First-principles data

| formula | space group | functional | ρ [g cm⁻³] | energy relative to the most stable decomposition products [meV per atom] | cohesive energy [eV atom⁻¹] |
|---|---|---|---|---|---|
| CsSbTe2 | No. 166 | r2SCAN+rVV10 | 5.45 | 22 | 2.77 |